{"formula": "tetragonal Pb4Pt", "sg": "P4/nbm", "xc": "r2SCAN", "permittivity at 633 nm (ε1)": -15, "permittivity at 633 nm (ε2)": 19}
{"formula": "orthorhombic B3Be4CsO9", "sg": "Pnma", "xc": "r2SCAN shifted to the HSE06 gap", "refractive index at 589 nm (along a)": 1.61, "refractive index at 589 nm (along b)": 1.63, "refractive index at 589 nm (along c)": 1.59}
{"formula": "monoclinic Ga2RuTh", "sg": "P21/m", "xc": "r2SCAN", "quadrupole coupling size (Ru) [MHz]": 196, "highest NQR line (Ru) [MHz]": 58.7, "field gradient Vzz (Ga) [×10²¹ V/m²]": -5.21, "field gradient's asymmetry (Ga)": 0.86, "quadrupole coupling size (Ga) [MHz]": 21.6, "highest NQR line (Ga) [MHz]": 12.0}
{"formula": "orthorhombic N8RaSi6", "sg": "Imm2", "xc": "r2SCAN shifted to the HSE06 gap", "onset of direct absorption at 1 per μm [eV]": 4.95, "calculated onset above band gap [eV]": 0.38, "onset of direct absorption at 10 per μm [eV]": 5.64, "direct absorption at 589 nm [per μm]": 0.00, "efficiency of an ideal solar cell 0.5 μm thick by direct absorption [%]": 0.0}
{"formula": "orthorhombic AlNaRb2Sb2", "sg": "Ibam", "xc": "r2SCAN+rVV10", "formation energy [eV per atom]": -0.61}
{"formula": "orthorhombic InNi8Sn2", "sg": "Immm", "xc": "r2SCAN", "net magnetic moment [μB per atom]": 0.04}
{"formula": "tetragonal Ag5Au4Pd", "sg": "P4/mmm", "xc": "r2SCAN", "interband ε2 (3 eV)": 6.8, "interband ε2 (5 eV)": 4.4}
{"formula": "orthorhombic Ga3Sr3Zn2", "sg": "Cmcm", "xc": "r2SCAN", "states at the Fermi level [per eV per atom]": 0.60}
{"formula": "Y3RhIr2", "sg": "P4/mmm", "xc": "r2SCAN", "volume [Å³ per atom]": 19.9}
{"formula": "tetragonal Au12InMg3", "sg": "P4/mmm", "xc": "r2SCAN", "states at the Fermi level per eV per atom of its element (Au 5d)": 0.085, "states at the Fermi level per eV per atom of its element (In 5s)": 0.14, "states at the Fermi level per eV per atom of its element (In 5p)": 0.44}
{"formula": "monoclinic Co3CrP4", "sg": "Pm", "xc": "r2SCAN", "log moment slope with log volume": 18.6, "hydrostatic bulk modulus [GPa]": 165}
{"formula": "orthorhombic BiInS5Sr2", "sg": "Cmc21", "xc": "HSE06", "calculated band gap [eV]": 2.31}